{"formula": "Al4RhNi2Co", "sg": "Fmm2, #42", "xc": "DFT (PBE)", "density of states N(E) averaged over approximately E_F ± 0.4 eV [states/eV per atom]": 0.508, "DOS spin polarization near E_F [%]": 0.10, "largest on-site spin moment [μB]": 0.494}
{"formula": "LiTi2S4", "sg": "Fd-3m", "xc": "DFT (PBE)", "remark": "doubtful", "density of states N(E) averaged over approximately E_F ± 0.4 eV [states/eV per atom]": 0.509}
{"formula": "MoWNb2S8", "sg": "Pmm2, #25", "case": "+2% biaxial strain in the (010) plane", "xc": "r²SCAN+rVV10", "density of states N(E) averaged over approximately E_F ± 0.4 eV [states/eV per atom]": 0.361, "E_strained − E_unstrained [meV per atom]": 12.20, "average in-plane stress (tensile positive) [GPa]": 5.205}
{"formula": "δ-MoN", "sg": "P6_3mc, #186", "case": "+1.5% biaxial strain in the (0001) plane", "xc": "DFT (LDA)", "density of states N(E) averaged over approximately E_F ± 0.4 eV [states/eV per atom]": 0.391}
{"formula": "CsSe2O6", "sg": "Fd-3m, #227", "xc": "DFT (PBE)", "density of states N(E) averaged over approximately E_F ± 0.4 eV [states/eV per atom]": 0.083, "G_Hill [GPa]": 81.79, "VRH Young's modulus [GPa]": 196.3, "VRH Poisson's ratio": 0.200, "longitudinal wave speed c_L in a polycrystal [km/s]": 6.468, "aggregate shear-wave velocity V_S [km/s]": 3.960}
{"formula": "Zr2GaSi3", "sg": "C2/m", "xc": "DFT (PBE)", "density of states N(E) averaged over approximately E_F ± 0.4 eV [states/eV per atom]": 0.293}
{"formula": "RuAl2B6", "sg": "R-3m", "case": "R-3m order with 58% unlike pairs", "xc": "DFT (r2SCAN)", "density of states N(E) averaged over approximately E_F ± 0.4 eV [states/eV per atom]": 0.274, "energy relative to the R-3m ordering with 67% unlike pairs [meV per atom]": 11.96}
{"formula": "Hf7CN6", "sg": "R-3m, #166", "case": "+1% biaxial strain in the (0001) plane", "xc": "DFT (r2SCAN)", "density of states N(E) averaged over approximately E_F ± 0.4 eV [states/eV per atom]": 0.278, "E_strained − E_unstrained [meV per atom]": 3.583, "average in-plane stress (tensile positive) [GPa]": 4.983}